Simulation summary

NiCuAl3, (11-20) film, about 8 Å thick, with Mg for the outermost Al by GGA-PBEsol → mean nearest-neighbour distance 2.439 Å, thickness t measured between outermost atomic centres 7.844 Å, distance from a substituted site to the nearest host atom in the film 2.537 Å
InGa₄PAs₄ in No. 160, (112̄0) surface, 8.1 Å thick film by HSE → mean nearest-neighbour distance 2.430 Å, slab thickness between the outermost nuclei 7.148 Å, shortest interatomic distance d_min 2.327 Å
Ti4Fe5Ga in P4/mmm, (110) surface, 4.1 Å film by r²SCAN (remark: doubtful) → mean nearest-neighbour distance 2.482 Å, slab thickness between the outermost nuclei 3.132 Å, shortest interatomic distance d_min 2.472 Å
Si₂CGe in No. 42, (100) surface, 3.5 Å thick film by r²SCAN → mean nearest-neighbour distance 1.859 Å, slab thickness between the outermost nuclei 3.342 Å, shortest interatomic distance d_min 1.801 Å
Ca₄RhAg₃ in No. 166, (101̄0) surface, 5.8 Å thick film by r²SCAN → mean nearest-neighbour distance 2.837 Å, slab thickness between the outermost nuclei 4.951 Å, shortest interatomic distance d_min 2.642 Å
IrInO₄ in No. 14, (001) surface, 13.1 Å thick film by r²SCAN → mean nearest-neighbour distance 1.951 Å, slab thickness between the outermost nuclei 12.22 Å, shortest interatomic distance d_min 1.831 Å
NiTaO₄ in No. 109, (110) surface, 7.0 Å thick film by HSE → mean nearest-neighbour distance 1.875 Å, slab thickness between the outermost nuclei 6.659 Å, shortest interatomic distance d_min 1.851 Å
FrCdP in No. 129, (100) surface, 6.7 Å thick film by HSE → mean nearest-neighbour distance 2.936 Å, slab thickness between the outermost nuclei 5.092 Å, shortest interatomic distance d_min 2.510 Å
Sc₂AsSb in No. 166, (112̄0) surface, 3.9 Å thick film by r²SCAN → mean nearest-neighbour distance 2.644 Å, slab thickness between the outermost nuclei 2.758 Å, shortest interatomic distance d_min 2.584 Å
Zr₆CuAs₂, (10-10) film, about 13 Å thick, orientation given in the ordered crystal's axes, with titanium in place of the outermost zirconium by GGA-PBEsol → mean nearest-neighbour distance 2.686 Å, thickness t measured between outermost atomic centres 10.63 Å, distance from a substituted site to the nearest host atom in the film 2.651 Å
L12 YbTl₃, (111) surface, 10.9 Å thick film by r²SCAN → mean nearest-neighbour distance 3.294 Å, slab thickness between the outermost nuclei 8.498 Å, shortest interatomic distance d_min 3.255 Å
Ba₂ZnAl₂ in No. 71, (010) surface, 10.3 Å thick film by GGA-PBEsol → mean nearest-neighbour distance 2.902 Å, slab thickness between the outermost nuclei 9.151 Å, shortest interatomic distance d_min 2.533 Å
W₂Fe₃P in No. 194, (101̄0) surface, 8.2 Å thick film by r²SCAN → mean nearest-neighbour distance 2.420 Å, slab thickness between the outermost nuclei 7.060 Å, shortest interatomic distance d_min 2.264 Å
Sc₂Ir₆B in No. 225, (111) surface, 4.6 Å thick film by r²SCAN → mean nearest-neighbour distance 2.236 Å, slab thickness between the outermost nuclei 2.628 Å, shortest interatomic distance d_min 2.077 Å
Cu₅Al₂ in No. 166, (0001) surface, 14.3 Å thick film by r²SCAN → mean nearest-neighbour distance 2.539 Å, slab thickness between the outermost nuclei 12.21 Å, shortest interatomic distance d_min 2.529 Å
Ga₂PSb in No. 122, (110) surface, 4.1 Å thick film by HSE → mean nearest-neighbour distance 2.380 Å, slab thickness between the outermost nuclei 2.999 Å, shortest interatomic distance d_min 2.297 Å